Calculated properties

Y8O8STe3 (space group P4/mmm), 4 GPa; GGA-PBEsol; lattice constant a: 3.807 Å; lattice constant c: 23.89 Å; density: 6.015 g/cm³; mean distance to the nearest neighbour: 2.415 Å; shortest distance from S to its first shell of neighbours: 3.211 Å; longest distance from S to its first shell of neighbours: 3.936 Å
Eu2Re15Ge2 (space group R-3m); PBE+U; lattice constant a: 9.164 Å; lattice constant c: 13.50 Å
In3PSb2 (space group Imm2), uniaxial strain ∥ [100]: -0.75%; GGA-PBEsol; lattice constant a: 4.425 Å; lattice constant b: 13.38 Å; lattice constant c: 6.316 Å; density: 5.496 g/cm³; mean distance to the nearest neighbour: 2.640 Å; shortest distance from Sb to its first shell of neighbours: 2.793 Å
wurtzite ZnTe (space group P63mc); GGA-PBE; lattice constant a: 4.360 Å; lattice constant c: 7.175 Å; density: 5.426 g/cm³; mean distance to the nearest neighbour: 2.675 Å; vs measured: a = 4.31, c = 7.09 Å (hexagonal high-temperature form, high-temperature form, above 430 C); ZnTe (sphalerite, F-43m): density = 5.668 g/cm³
HfNbO4 (space group P-4m2), uniaxial strain ∥ [001]: +3.6%; GGA-PBEsol; lattice constant a: 3.528 Å; lattice constant c: 5.219 Å; density: 8.573 g/cm³; mean distance to the nearest neighbour: 2.033 Å; shortest distance from O to its first shell of neighbours: 2.022 Å; longest distance from O to its first shell of neighbours: 2.651 Å
ordered Sc0.8Al0.2N (space group R-3m); GGA-PBEsol; lattice constant a: 3.108 Å; lattice constant c: 37.90 Å; density: 4.349 g/cm³; mean distance to the nearest neighbour: 2.185 Å; shortest distance from Sc to its first shell of neighbours: 2.213 Å; longest distance from Sc to its first shell of neighbours: 2.217 Å
Ta4CN (space group P31m); GGA-PBEsol; lattice constant a: 5.312 Å; lattice constant c: 9.805 Å; density: 15.59 g/cm³; mean distance to the nearest neighbour: 2.151 Å; shortest distance from N to its first shell of neighbours: 2.141 Å; longest distance from N to its first shell of neighbours: 2.164 Å
ilmenite-type manganese metagermanate; PBE+U; lattice constant a: 5.094 Å; lattice constant c: 14.56 Å; vs measured: a = 5.015, c = 14.331 Å (ilmenite)
Zr5C2N3 (space group R-3m), +1.2% biaxial strain parallel to (0001); GGA-PBEsol; lattice constant a: 3.297 Å; lattice constant c: 39.51 Å; density: 6.995 g/cm³; mean distance to the nearest neighbour: 2.303 Å; shortest distance from C to its first shell of neighbours: 2.304 Å; longest distance from C to its first shell of neighbours: 2.315 Å
cadmium indium selenide (space group P-42m); r²SCAN; lattice constant a: 5.836 Å; lattice constant c: 6.031 Å; density: 5.319 g/cm³; mean distance to the nearest neighbour: 2.619 Å; shortest distance from Cd to its first shell of neighbours: 2.661 Å; longest distance from Cd to its first shell of neighbours: 2.661 Å; vs measured: a = 5.823 Å (298 K, a = c), density = 5.54 g/cm³ (direct experimental density, not x-ray)
W3VS8 (space group Pmm2), uniaxial strain ∥ [100]: -0.8%; PBE+D3(BJ); lattice constant a: 3.127 Å; lattice constant b: 11.93 Å; lattice constant c: 5.473 Å; density: 6.987 g/cm³; mean distance to the nearest neighbour: 2.378 Å; shortest distance from V to its first shell of neighbours: 2.337 Å
Ti2CrN3 (space group Immm), -0.8% biaxial strain parallel to (001); GGA-PBEsol; lattice constant a: 2.934 Å; lattice constant b: 4.144 Å; lattice constant c: 8.834 Å; density: 5.869 g/cm³; mean distance to the nearest neighbour: 2.054 Å; shortest distance from Cr to its first shell of neighbours: 2.062 Å
Cd4SSeTe2 (space group P3m1), -0.75% biaxial strain in the (0001) plane; r²SCAN; lattice constant a: 4.414 Å; lattice constant c: 14.61 Å; density: 5.497 g/cm³; mean distance to the nearest neighbour: 2.674 Å; shortest distance from Se to its first shell of neighbours: 2.654 Å; longest distance from Se to its first shell of neighbours: 2.681 Å
ordered MoS1.5Se0.5 (space group Imm2), -1.5% biaxial strain parallel to (001); PBE+D3(BJ); lattice constant a: 3.132 Å; lattice constant b: 24.17 Å; lattice constant c: 5.528 Å; density: 5.826 g/cm³; mean distance to the nearest neighbour: 2.412 Å; shortest distance from S to its first shell of neighbours: 2.390 Å
Ba4Ti3O10 (space group Cmce), uniaxial strain ∥ [010]: -2.25%; GGA-PBEsol; lattice constant a: 5.656 Å; lattice constant b: 5.524 Å; lattice constant c: 29.37 Å; density: 6.174 g/cm³; mean distance to the nearest neighbour: 2.144 Å; shortest distance from Ba to its first shell of neighbours: 2.734 Å
InBN2 (space group R3), 5 GPa; r2SCAN+D3(BJ); lattice constant a: 5.078 Å; lattice constant c: 18.64 Å; density: 5.514 g/cm³; mean distance to the nearest neighbour: 1.621 Å; shortest distance from N to its first shell of neighbours: 1.408 Å; longest distance from N to its first shell of neighbours: 1.539 Å